Computed values

According to DD-PBE0 on HSE06 geometries, a carbon-on-boron substitution paired with a vacant nitrogen site (CB–VN) in boron nitride (space group F-43m) (charge +1, spin 1/2, about C3v symmetry) has a total net spin on boron atoms of 0.32 electrons, a total net spin on carbon atoms of 0.56 electrons and a total net spin on nitrogen atoms of 0.13 electrons.